Simulation summary

Calculations on one CO molecule in amorphous SiO2 of ordinary density, built by bond switching (at one cell's lowest site, centred 3.03 Å from the nearest atom of the undisturbed glass, closest contact O to O 2.96 Å, at rest) with r2SCAN+rVV10 (remark: the glass is a bond-switching model) yield a highest harmonic frequency of the guest (host atoms fixed) of 2170 cm^-1, a 2nd highest harmonic vibrational wavenumber of the guest in the rigid glass of 170 cm^-1, a 3rd highest harmonic vibrational wavenumber of the guest in the rigid glass of 130 cm^-1, a 4th highest harmonic frequency of the guest (host atoms fixed) of 120 cm^-1, a 5th highest harmonic frequency of the guest (host atoms fixed) of 80 cm^-1 and a 6th highest harmonic frequency of the guest (host atoms fixed) of 60 cm^-1.